According to LDA, Bi_Ge in Ge1 O4 Zr1 [C2/c] (1 in every 4 substituted) (remark: doubtful) has a total spin moment ms of the cell of 0.342 μ_B and a largest local magnetic moment (spin contribution) of 0.066 μ_B.
At the PBEsol level, the In1 Sc1 Se3 Zn1 (110) surface [Cmcm] (7.5 Å thin film) shows an ionisation energy of 5.25 eV.